Simulation summary

| crystal | space group | system | functional | remark | result |
|---|---|---|---|---|---|
| bare amorphous InGaZnO4 substrate | - | Zr atom (bonded to 4 Cl, and to 2 O of the surface) of intact adsorbed ZrCl4, adsorbate coverage of 0.86 per nm² | r²SCAN ΔSCF on r²SCAN+rVV10 geometries | its lab check passed, but had no case like this; one small patch, and a learned potential made the glass; its calibration, in a metal, may not carry over; less sure for a transition metal in a compound | core-level Zr 3d5/2 binding energy (from the vacuum level of the adsorbate-free surface, calibrated to one measured line) 188.36 eV |
| CFBr + H⁺ + 2e⁻ channel in the electron ionization of gas-phase CHFBr | - | - | CCSD(T)//ωB97X-D3(BJ) | not checked against measurements | thermochemical threshold energy at 0 K 16.80 eV |
| Si substituting for Co at the Σ3 (112)[1-10] symmetric tilt grain boundary in fluorite CoSi2 | - | number of solute atoms per unit GB area = 2.89 nm⁻² | PBEsol + Landauer transport | the same calculation in r2SCAN missed its lab check on pure metals' clean boundaries; the solute changed the boundary's structure; may not be converged | specific resistance added to the clean boundary's 0.12 fΩ m²; specific resistance 1.72 fΩ m²; mean electron reflection probability 58.5 %; Landauer conductance per area 0.3393 ×10¹⁵ S/m² |
| Ga2O3 in the amorphous state | - | O atom (bonded to 3 Ga; 3.88 Å from the defect) at interstitial H (charge -1; as a hydroxyl; nearest metals Ga at 2.5 Å, Ga at 2.5 Å, Ga at 2.8 Å, Ga at 3.0 Å and Ga at 3.0 Å) | LAK on r²SCAN geometries | such values missed their lab check; a learned potential made the glass; metals trap two of the electrons, and in HSE06 such forms are almost never as stable as charge +1; includes a lasting rearrangement of the glass | quadrupole coupling C_Q of ¹⁷O 6.61 MHz |
| 3-layer stack of WSi2N4 in AbBcBbA CaAbAaC AbBcBbA stacking | - | stacking written from the bottom layer up, anion sites capitalized | r²SCAN+rVV10 | - | lattice constant (fixed at the lone layer's) 2.895 Å |
| clean (111) surface of copper | - | reaction RuCp2 → C10H9Ru* + H* (by C-H scission; RuCp2 = bis(cyclopentadienyl)ruthenium) at a full inhibitor layer of pyridine (bound by pyridine → C5H4N* + ½ H2; 4.7 per nm²), 1.48 nm² supercell | optB88-vdW//r²SCAN+rVV10 | not checked against measurements; from a constrained structure, not a true saddle; the inhibitors move aside, over an unknown barrier | transition-state energy (relative to the separated reactants) 4.01 eV; activation barrier (from the adsorbed state) 4.73 eV; shift of the transition-state energy by the inhibitor (inhibited less uninhibited surface, each at its best site) 3.61 eV |
| the reaction Ta(NH3)I* → TaI* + NH3* on N-terminated ε-TaN(10-11) | - | - | rev-vdW-DF2 | this method missed its lab check | activation barrier from the adsorbed reactant 0.67 eV |
| amorphous In-Zn oxide (In:Zn = 1:3) | - | O atom (bonded to 1 In and 2 Zn at 1.87 to 2.03 Å), defect-free, quenched sample 3 | LAK on r²SCAN geometries | such values missed their lab check; a learned potential made the glass | quadrupole coupling C_Q of ¹⁷O 3.20 MHz |
| Ge-site-doped SiGe (F-43m) with 7.3×10²⁰ Tl atoms per cm³ (3.12% of that sublattice) | - | periodically doped ordered alloy, neutral impurities, r2SCAN cell parameters from before doping, excluding SOC | HSE06 on r²SCAN geometries | not checked against measurements | shift on doping of the lowest level into which the valence band edge splits -0.786 eV; spectral weight of the lowest level into which the valence band edge splits 11 %; shift on doping of the second-lowest level into which the valence band edge splits 0.211 eV; spectral weight of the second-lowest level into which the valence band edge splits 87 % |
| hydroxyl-terminated α-Al2O3(0001) at a bridging OH coverage of 15.3 nm⁻² | - | I atom (in HfI3; bonded to Hf; accepting 2 H bonds from O; one of 3 alike) of the adsorbed product of the step O-H* + HfI4 → O-HfI3* + HI, adsorbate coverage of 0.73 per nm² | r²SCAN+rVV10 | the product may have lower forms | bond length I-Hf 2.91 Å; shortest hydrogen-bond length from H to its acceptor (accepted from O) 2.84 Å; height above the adsorbate-free surface's top heavy atom 3.0 Å |
| pristine platinum (111) substrate | - | Ru atom (in C10H9Ru; bonded to 10 C, and to Pt of the surface) of the adsorbed product of the step RuCp2 → C10H9Ru* + H* (RuCp2 dissociates at a C-H bond of a ring), adsorbate coverage of 0.94 per nm² | r²SCAN+rVV10 | the program warned about the relaxation's electronic state; the product may have lower forms | shortest bond length Ru-C 2.15 Å; longest bond length Ru-C 2.32 Å; bond length Ru-Pt (to the surface) 3.03 Å; height above the adsorbate-free surface's top heavy atom 3.2 Å |
| (110) surface of silicon with every outermost atom terminated by a single hydrogen atom | - | etch step (*Si)(*SiH)2SiBr + HF(g) → (*Si)(*SiH)SiBrF + *SiH2 (HF breaking the Si-Si chain bond), 1.25 nm² surface cell | r²SCAN+rVV10 | this method missed its lab check on barriers | activation barrier (from the adsorbed state) 2.23 eV; transition-state energy (relative to the separated reactants) 1.99 eV; reverse barrier 1.67 eV |
| amorphous multicomponent oxide with In, Ga and Zn cations in a mole ratio of 2:1:1 | - | In atom (neighbours O at 2.10, 2.12, 2.28, 2.32 and 2.34 Å; H at 1.82 Å; nearest metal In at 3.15 Å; 1.81 Å from the defect) at an O vacancy holding one H (charge -1; as H on metal; the missing O was bonded to 3 In and 1 Ga; nearest metals In at 1.8 Å, In at 2.4 Å, Ga at 2.6 Å, In at 3.5 Å and In at 3.6 Å) | HSE06 on r²SCAN geometries | such values missed their lab check, which had only other elements; a learned potential made the glass; it may ionize in a larger cell; metals trap two of the electrons, and in HSE06 such forms are almost never as stable as charge +1; includes a lasting rearrangement of the glass | quadrupole coupling C_Q of ¹¹⁵In -294 MHz; field-gradient asymmetry η 0.88 |
| gas-phase silylation Co(tmeda)Cl2 + SiH4 → Co(tmeda)(SiH3)Cl + HCl | - | tmeda: tetramethylethylenediamine | ωB97X-D3(BJ) | - | Co-Si distance (new bond in the first product) 2.40 Å; Co-Si Mayer bond order (new bond in the first product) 0.90; Hirshfeld charge on the Co in the first product 0.17 e; H-Cl distance (new bond in the second product) 1.28 Å; H-Cl Mayer bond order (new bond in the second product) 0.99 |
| LiRhIn2 | Fm-3m | - | PBEsol + Boltzmann transport with electron-phonon scattering | the same calculation in r2SCAN missed its lab check | phonon-limited resistivity at 295 K 8.29 μΩ cm; electron mean free path at 295 K, as ρλ over the phonon-limited resistivity 11.3 nm |
| bare TiN(100) | - | surface Ti atom (bonded to 5 N, and to S of the adsorbate; 0.1 Å below the adsorbate-free surface's top heavy atom) beside intact adsorbed MeSH, coverage 0.86 per nm² | RPBE ΔSCF on r²SCAN+rVV10 geometries | its lab check passed, but had no case like this; its calibration, in a metal, may not carry over | core-level Ti 2p3/2 binding energy (from the Fermi level, calibrated to one measured line) 454.80 eV |
| Σ5 (310)[001] symmetric tilt coincidence-site-lattice boundary in CsCl-type NiAl with Ru occupying the Al site | - | 1 solute atom per 0.78 nm² | RPBE | not checked against measurements | segregation energy from a substitutional site in bulk NiAl (negative if bound) (most stable site) -0.57 eV |
| gadolinium and germanium co-doped monoclinic Hf0.5Zr0.5O2 (P21/c) on 6.25% and 3.12% of cation sites respectively, with 1.56% of O sites vacant for charge compensation | - | σ = 0, single SQS configuration, Zr15Hf14Gd2GeO63 | HSE06 on r²SCAN+rVV10 geometries | not checked against measurements | energy relative to the polar Pca21 phase -53.0 meV per formula unit |
| β-silicon nitride | P63/m | Vac_Si–P_Si pair, charge -3, Cs symmetry, local vibrational mode: the highest of 3 found about its light atoms, mainly a stretch of N-P | PBEsol at r²SCAN's lattice | further local modes may be missing | harmonic wavenumber 1424 cm-1 |
| N on S's site beside N on S's site in the same plane in free-standing monolayer 2H-MoS2 | - | - | HSE06 | not checked against measurements | binding energy (positive if they attract) (between neutral defects) 0.15 eV |
| AlMe3 adsorbed on AlN(0001), with OH on three in four of the top Al atoms and H2O on the rest | - | coverage 1.00 per nm², intact | rev-vdW-DF2//r²SCAN+rVV10 | not checked against measurements; the slab has an unscreened polarization field; the surface is metastable, as it has a lower form | adsorption energy (against half a free Al2Me6 molecule) -0.71 eV |
| aqueous cleavage of the B-O bond of B(OH)2-OSi(OH)3 (a cluster model of borosilicate glass) by HF with H3PO4 | - | 3 more waters included explicitly, 1 mol dm⁻³ etchant with its components already associated, proceeds associatively | PBE0-D3(BJ)/SMD//B3LYP-D4 | this method missed its lab check | Gibbs energy of the reactant complex relative to the separated reactants (25 °C) 14.8 kJ/mol; Gibbs energy of the first transition state relative to the separated reactants (B-F forms, 25 °C) 38.1 kJ/mol; Gibbs energy of the first intermediate relative to the separated reactants (adduct, 25 °C) 14.6 kJ/mol; Gibbs energy of the second transition state relative to the separated reactants (H transfer, 25 °C) 22.3 kJ/mol; Gibbs energy of the second intermediate relative to the separated reactants (adduct, 25 °C) 26.5 kJ/mol; Gibbs energy of the third transition state relative to the separated reactants (B-O breaks, 25 °C) 46.6 kJ/mol |
| methylated amorphous SiO2 (a model of SiOCH), with 2.8 Si-CH3 and 1.4 OH per nm² | - | reaction O-H* + RuCpEt(CO)2 → O-Ru(C5H5)(CO)2* + C2H6 (RuCpEt(CO)2 = dicarbonyl(cyclopentadienyl)(ethyl)ruthenium) at a full inhibitor layer of acetic acid (bound by AcOH + OH* → C2H3O2* + H2O; 0.7 per nm²), 1.45 nm² cell, gas at 10 Pa | transition-state theory on r²SCAN+rVV10 | not checked against measurements; one patch of a glass that a learned potential made; the slab may have a lower form; with estimated vibrations | log10 of the prefactor of the reaction from the adsorbed state in s⁻¹ (250 °C) 12.7; log10 of the rate constant of the reaction from the adsorbed state in s⁻¹ (250 °C) -8.9 |
| gaseous SiCpCl2 | - | name: dichloro(cyclopentadienyl)silicon | r²SCAN-D4//ωB97X-D3(BJ) | not checked against measurements | vertical ionization energy 8.42 eV; adiabatic ionization energy 6.45 eV; vertical electron affinity 1.39 eV; adiabatic electron affinity 2.46 eV; anion vertical detachment energy 3.21 eV |
| Ru(0001) slab with an ordered (2×2) overlayer of O adatoms in threefold hcp positions (¼ monolayer) | - | surface Ru atom (bonded to 9 Ru, and to F of the adsorbate; 1.2 Å below the adsorbate-free surface's top heavy atom) beside reacted NF3 (split into FN (on Ru) and 2 × F (on Ru)), adsorbate coverage of 0.99 per nm² | PBEsol ΔSCF on r²SCAN+rVV10 geometries | its lab check passed, but had no case like this; other products may be lower | core-level Ru 3d5/2 binding energy (from the Fermi level, calibrated to one measured line) 280.07 eV; core-level Ru 3d5/2 binding-energy shift (relative to the substrate's own line) 0.08 eV |
| HCN adsorbed on the Co/Si termination of CoSi(100) | - | - | RPBE//rev-vdW-DF2 | the same calculation in rev-vdW-DF2 missed its lab check on binding energies | harmonic free energy of adsorption at 10 Pa (200 °C) 0.54 eV; harmonic free energy of adsorption at 10 Pa (300 °C) 0.79 eV; harmonic free energy of adsorption at 10 Pa (400 °C) 1.03 eV |
| amorphous multicomponent oxide with In, Ga and Zn cations in a mole ratio of 3:2:1 | - | O atom (neighbours Ga at 1.85 Å (which has 3 O), Zn at 1.92 Å (4 O), In at 2.13 Å (5 O); 3.26 Å from the defect) at an O vacancy holding two H (charge +1; as H2; the missing O was bonded to 2 In, 1 Ga and 1 Zn; nearest metals Ga at 2.0 Å, Zn at 2.6 Å, In at 2.8 Å, In at 3.1 Å and In at 3.6 Å) | HSE06 on r²SCAN geometries | a learned potential made the glass; it may ionize in a larger cell; this form is never the stable one in HSE06 | net s spin on the atom (in its PAW sphere) 0.011 electrons; net p spin on the atom (in its PAW sphere) 0.048 electrons |
| zinc-blende SiGe | F-43m | Pd on Si's site, an ordered alloy, net spin 0 μB at charge 0 and 1 μB at charge -1 | HISS | the same atoms are lower as another defect; the spin is unsure; this method missed its lab check | transition level above valence band (0/-1) 0.85 eV; transition level below conduction band (0/-1) 0.50 eV |
| Ni | Fm-3m | He trapped at a vacancy, ferromagnetic, vacancies in equilibrium, under 1 bar of He, if no compound forms | PBEsol on rescaled RPBE geometries | not checked against measurements | log10 of the solubility in He atoms per host atom (100 °C) -53.3; log10 of the solubility in He atoms per host atom (400 °C) -32.2; log10 of the solubility in He atoms per host atom (800 °C) -22.4 |
| polar orthorhombic (Pca2_1) ZrO2, Gd on 3.12% of cation sites, Sc on 3.12% of cation sites, compensating O vacancies on 1.56% of O sites | - | σ = 0, single SQS configuration, Zr30GdScO63 | r²SCAN+rVV10 | not checked against measurements | lattice constant a 5.273 Å; lattice constant b 5.073 Å; lattice constant c 5.107 Å |
| amorphous multicomponent oxide with In, Ga and Zn cations in a mole ratio of 3:1:2 | - | O atom (bonded to 4 In; 2.10 Å from the defect) at an O vacancy (charge +2; the missing O was bonded to 3 In and 1 Zn; nearest metals Zn at 1.9 Å, In at 1.9 Å, In at 2.6 Å, In at 2.9 Å and In at 3.0 Å) | HSE06 on r²SCAN geometries | such values missed their lab check; a learned potential made the glass | quadrupole coupling C_Q of ¹⁷O 3.26 MHz |
| gas-phase ion-pair formation e⁻ + BMe(NH3) → B(NH3)⁺ + CH3⁻ + e⁻ | - | - | PBE0-D3(BJ)//ωB97X-D3(BJ) | not checked against measurements | thermochemical threshold energy at 0 K 9.83 eV |